{"formula": "AuBi", "case": "(10-10) film, about 12 Å thick, with Pb for the outermost Bi", "xc": "HSE06", "N(E) within ~0.2 eV of EF [states/eV per atom]": 0.288}
{"formula": "MnFe2Co", "sg": "Pmm2, No. 25", "xc": "PBEsol", "lowest zone-center optical phonon frequency (negative if imaginary) [cm-1]": 109.6}
{"formula": "Li2CrCl4", "sg": "C2/c, No. 15", "case": "V_Li^{0} center (6-fold site), 28-atom cell, from the pure elements", "xc": "PBEsol", "remark": "not the ground state", "energy of formation [eV]": 2.2}
{"formula": "VIr3", "sg": "P63/mmc", "case": "(0001) surface, 8.6 Å film", "xc": "HSE12s", "work function [eV]": 5.6}
{"formula": "CaMg3O4", "sg": "Pmmm, No. 47", "case": "O_i^{0} center, 32-atom cell, from the pure elements", "xc": "r2SCAN", "energy of formation [eV]": 0.7}
{"formula": "Sr4Zn3Si", "sg": "Pmm2, No. 25", "case": "H_i^{0} center, 32-atom cell", "xc": "r2SCAN+rVV10", "N(E) within ~0.4 eV of EF [states/eV per atom]": 0.644}
{"formula": "FeCo4Pt6Cu", "sg": "Pmm2, No. 25", "xc": "PBEsol", "formation energy per atom [eV per atom]": -0.1}
{"formula": "Co8Si3Ge", "sg": "Pm, No. 6", "xc": "HSE06", "remark": "doubtful: it includes the strain energy of another functional's geometry", "formation energy per atom [eV per atom]": -0.2}
{"formula": "La2Ni2GeSi", "sg": "P-6m2, No. 187", "case": "V_Ge^{0} center, 24-atom cell, from the pure elements", "xc": "MS1", "remark": "doubtful: it includes the strain energy of another functional's geometry", "energy of formation [eV]": 2.8}
{"formula": "MgCdHg2Te4", "sg": "R3m", "case": "(11-20) surface, 4.6 Å film", "xc": "PBEsol", "computed band gap [eV]": 1.8}
{"formula": "ScInSi2O7", "sg": "Imma, No. 74", "xc": "rSCAN", "hole conductivity effective mass (directional harmonic mean) [m_0]": 1.135}
{"formula": "PtNi2Cu3", "sg": "Cm, No. 8", "case": "(010) facet, 6.5 Å film", "xc": "HSE03", "remark": "doubtful", "work function [eV]": 4.3}
{"formula": "LiTbSe2", "sg": "R-3m, No. 166", "case": "(11-20) facet, 6.0 Å film", "xc": "r2SCAN", "computed band gap [eV]": 0.5}
{"formula": "Ti7PtAg4", "sg": "C2/m, No. 12", "xc": "r2SCAN", "remark": "doubtful", "magnetic moment [μ_B/atom]": 0.5}
{"formula": "zinc-blende BeSe", "sg": "F-43m, No. 216", "case": "C_Se center, 1 in 27", "xc": "HSE06", "computed largest Eg near the Fermi energy [eV]": 3.049, "computed electronic gap between occupied and empty levels [eV]": 0.000, "largest local magnetic moment (spin contribution) [Bohr magnetons]": 0.398, "expt.": "undoped BeSe (F-43m): band gap = 4.0 eV"}
{"formula": "Mg2CdO3", "sg": "Cc", "case": "(010) surface, 10.1 Å film", "xc": "HISS", "computed smallest direct gap [eV]": 4.158}
{"formula": "Zr2ZnSi", "sg": "Amm2, No. 38", "case": "V_Zr^{0} center (next to 3 Si and 4 Zn), 28-atom cell, from the pure elements", "xc": "PBEsol", "energy of formation [eV]": 3.8}
{"formula": "FeCo5Ga4", "sg": "P4/mmm", "xc": "PBEsol", "single-crystal elastic constant C13 [GPa]": 172.7, "single-crystal elastic constant C33 [GPa]": 249.8, "single-crystal elastic constant C44 [GPa]": 127.6, "largest local magnetic moment (spin contribution) [Bohr magnetons]": 2.805, "ν_VRH": 0.320, "aggregate compressional wave velocity VP [km/s]": 5.825}
{"formula": "NiAs-type AlP", "sg": "P63/mmc", "case": "Sn substituting for Al, 1 in 36", "xc": "r2SCAN", "substitutional energy [eV]": 1.7}
{"formula": "scheelite-type BaMoO4", "sg": "I41/a", "case": "Sb substituting for Mo, 1 in 8", "xc": "r2SCAN", "length of lattice vector a [Å]": 5.636, "lattice constant c [Å]": 12.72, "average distance from the impurity site to the 4 nearest atoms [Å]": 1.883, "lattice volume change on a per-atom basis [%]": 0.458}
{"formula": "Ti3Ag", "sg": "P4/nmm, No. 129", "case": "(100) facet, 5.7 Å film", "xc": "HSE06", "computed band gap [eV]": 0.0}
{"formula": "Ni7Al", "sg": "I4/mmm, No. 139", "case": "(100) facet, 8.7 Å film", "xc": "HSE06", "remark": "doubtful: the cells may be in different spin or electronic states, so their differences needn't come from the stated change", "work function [eV]": 4.3}
{"formula": "Ir2Co3", "sg": "I4/mmm, No. 139", "case": "(110) facet, 7.5 Å film", "xc": "r2SCAN", "N(E) within ~0.2 eV of EF [states/eV per atom]": 0.981, "near-EF spin polarization [%]": -44.70, "largest local magnetic moment (spin contribution) [Bohr magnetons]": 2.135}
{"formula": "ilmenite-type ZnSiO3", "sg": "R-3, No. 148", "case": "Rh_Si center, 1 in 8", "xc": "LC-ωPBE", "total magnetic moment per cell [Bohr magnetons]": 1, "largest local magnetic moment (spin contribution) [Bohr magnetons]": 0.543}